Simulation summary

| Crystal | Space group | Case | Theory | Remark | Result |
|---|---|---|---|---|---|
| rutile stannic oxide | #136 | cadmium incorporated on the tin sublattice (Cd_Sn), charge +1, spin 3/2, about C1 symmetry, nucleus: Sn with 6 O at 2.01 to 2.11 Å, 2.11 Å from the atom with the most spin, mean of 2 alike | DD-PBE0 on HSE06 geometries | the isotropic part lacks core polarization | ¹¹⁹Sn isotropic hyperfine parameter 84.8 MHz; axial component b of the tin-119 hyperfine tensor (A∥ = A_iso + 2b) 1.69 MHz |
| corundum (aluminium oxide) | - | complex formed by gallium incorporated on the aluminum sublattice and an interstitial hydrogen atom (Ga_Al–H_i), ground-state configuration in each charge state | hybrid DFT (HSE06) | not checked against measurements | minimum eigenvalue of the elastic dipole tensor P(q = +1), electron chemical potential at the VBM (positive for a defect that expands the host) 3.6 eV; intermediate principal value of the elastic dipole tensor (positive = expansive) for charge state +1, Fermi level at the VBM 8.7 eV; maximum eigenvalue of the elastic dipole tensor Pij for q = +1 and EF = E_VBM (positive = expansive) 15.7 eV |
| hydroxylated monoclinic HfO2(-111), with 2.3 terminal OH and 2.3 bridging OH per nm², then modified (OH replaced by Br: 0.8 per nm²) | - | recoil ejection of Hf from the surface, kick along the outward normal to the Hf atom, which has 6 Hf-O and 1 Hf-Br bonds to the surface and lies 2.12 Å below the highest atom, 1.31 nm² cell at 0 K, one trajectory after a recoil of 22.12 eV | r²SCAN molecular dynamics | - | outgoing polar angle θ_out of HfBrO(OH) at the point of escape 41 degrees; in-plane COM kinetic energy of the outgoing HfBrO(OH) as it escapes the surface 1.02 eV; kinetic part of the HfBrO(OH) rovibrational energy at escape 2.97 eV; E_kin of the slab at the instant the ejected HfBrO(OH) clears the surface 3.26 eV; max atomic displacement (slab atoms, at the time of HfBrO(OH) escape) 0.94 Å |
| Cu3Al | #59 | freestanding 0.74-nm-diameter nanowire oriented along the [001] direction, a shorter than b, 16 atoms per repeat, as Al4Cu12, 300 K, current along the wire | DFT (r2SCAN) | not checked against measurements | ballistic conductance at E − EF = -0.2 eV 4.32 G₀; ballistic conductance at E − EF = -0.1 eV 4.91 G₀; ballistic conductance at E − EF = +0.1 eV 5.80 G₀; ballistic conductance at E − EF = +0.2 eV 6.27 G₀ |
| C2H6* on Rh(100) | - | - | rev-vdW-DF2 | this method missed its lab check | adsorption energy ΔE_ads (exothermic negative) -0.31 eV; reaction energy of formation from gaseous CH4 and gaseous H2 0.40 eV |
| Ni2Al3 | #164 | iodine interstitial migration, kick-out configuration with I in place of Al at the energy minimum, transport along the fastest axis [001] | r²SCAN+rVV10 + harmonic transition-state theory on rescaled r²SCAN geometries and vibrations | not checked against measurements; the lowest interstitial has a host atom off its site, which may take a high barrier to reach; in the undisturbed crystal it would dissolve less, bind to vacancies much more strongly and perhaps move faster; one saddle of the network is mostly a move of host atoms, with an assumed prefactor; most of the impurity would be trapped at vacancies, so a measured diffusivity would be lower; reaching this path from the most stable site may cost more | log10 of the diffusion coefficient in m²/s at 100 °C -27.4; log10 of the diffusion coefficient in m²/s at 400 °C -18.5; log10 of the diffusion coefficient in m²/s at 800 °C -14.3; diffusion Ea (local Arrhenius slope, 400 °C) 1.48 eV; log10 of the diffusion pre-exponential factor D0 (m²/s) at 400 °C -7.3 |
| 4H-carborundum | - | complex formed by magnesium incorporated on the silicon sublattice and a silicon antisite on the carbon site (Mg_Si–Si_C), 4H polytype, charge -1, C3v symmetry, local vibrational mode: the highest of 4, mostly of atoms other than the defect's Mg, 2-fold degenerate | HSE06 at r²SCAN's lattice | may lie within the host's longitudinal optical band | harmonic frequency 975 cm^-1 |
| Si0.5Ge0.5(100)-(2×1) with one H on each dimer atom, then O added at 6.5 per nm² | - | recoil ejection of SiH from the surface, centre-of-mass kick of 19.42 eV on SiH along the outward normal, anchored by 3 Si-O bonds, Si 1.21 Å under the highest atom, 1.22 nm² cell, 0 K, one trajectory, fragment defined as the kicked atoms plus attached ligands, excluding any that came off | r²SCAN molecular dynamics | - | height gained by the departing fragment at t = 4.81 fs 0.53 Å; height gained by the departing fragment at t = 9.77 fs 1.02 Å; height gained by the departing fragment at t = 16.8 fs 1.56 Å; height gained by the departing fragment at t = 25.07 fs 2.01 Å; height gained by the departing fragment at t = 47.26 fs 2.50 Å |
| OH-functionalized amorphous SiO2 (4.1 groups/nm²) | - | reaction O-H* + O-Ti(OEt)3* → (O)2Ti(OEt)2* + EtOH (later ligand exchange; following O-H* + Ti(OEt)4 → O-Ti(OEt)3* + EtOH; the grafted Ti is bonded to one O of the surface), simulation box cross-sectional area: 1.45 nm2 | r²SCAN+rVV10 | one patch of a glass that a learned potential made; charges from the smooth valence density | net charge on the reacting H atom from Bader analysis of the transition state 0.65 e; net charge on the reacting Ti atom from Bader analysis of the transition state 2.28 e |
| Pt(MeCp)Me3 adsorbed on bare NiSi(010), in the setting Pnma, whose b is the shortest axis | - | coverage 0.89 per nm², reacted: split into PtC2H6 (on Ni and Si), C6H7 (on Ni and Si) and CH3 (on Si), 6 Pt-C bonds opened | vdW-DF2 | not checked against measurements; the thin slab distorts; the surface is metastable, as it has a lower form; other products may be lower | energy of reactive adsorption from the gas phase, negative for exothermic adsorption -3.22 eV |
| Co | P63/mmc | free-standing 2.98 nm thick (10-10) film, 28 atomic layers, both faces Co-terminated and cut 0.71 Å above the next layer, 300 K, current along [1-210], by projection on atomic spheres | DFT (PBEsol) | a lower magnetic state may have been missed | G_surf/G_total (ballistic, surface states having over 75% of their weight within 5 Å of the surface) 7 % |
| BAs (boron monoarsenide) | #216 | substitutional N on the As site at the As-core 90° Shockley partial, Burgers vector 1/6⟨112⟩, line along ⟨110⟩, glide plane (111), core structure: glide set, with the double-period reconstruction, one defect per 13.5 Å of line | DFT (r2SCAN) | this method missed its lab check in Si; the clean dislocation would itself be charged; includes the potential of a charged line, which depends on the cell | dislocation binding energy (positive = attractive), EF at 46% of the gap above the VBM, charge -2 at the core and 0 in the bulk 2.83 eV |
| bare RuAl(110) | - | ordered monolayer of the amine C4H11N (R-NH2 → RNH2*, R = butyl), 3.19 molecules per nm², 2 per cell | r²SCAN+rVV10 on rev-vdW-DF2 geometries | not checked against measurements; r2SCAN+rVV10's magnetism here may be an artefact | ΔE_rxn per molecule (vs uncoated surface + gas, negative if favourable) -1.47 eV; work function of the bare surface 4.82 eV |
| rutile GeO2 | P42/mnm | Sc on Ge's site, charge 0, spin 1/2, about Cs symmetry, nucleus: Ge with 6 O at 1.83 to 1.97 Å, 1.97 Å from the atom with the most spin | r²SCAN on HSE06 geometries | the isotropic part lacks core polarization | ⁷³Ge Fermi contact hyperfine interaction 6.25 MHz; ⁷³Ge anisotropic hf coupling A_aniso (A∥ = A_iso + 2A_aniso) 0.16 MHz |
| SiCl4 adsorbed on Si-terminated NiSi2(111) precovered with 15.6 Ni per nm² | - | 1.15 nm² cell | rev-vdW-DF2 | - | smallest bond length between Cl of the adsorbate and Ni of the surface 2.38 Å; largest Cl-Si bond length inside the adsorbate 2.06 Å |
| LiF(100) | - | ligand transfer F* + Sn(CH3)4 → CH3* + SnF(CH3)3, which hands CH3 to a top Li atom (originally bonded to 5 F), 1.18 nm² cell | RPBE//r²SCAN+rVV10 | not checked against measurements | adsorption energy before reaction (negative if bound) 0.29 eV; energy change of reaction, separated reactants to products after desorption 2.47 eV; reaction energy from the separated reactants to the adsorbed products, before desorption 2.58 eV; energy of the desorbed gaseous product relative to its adsorbed state -0.11 eV |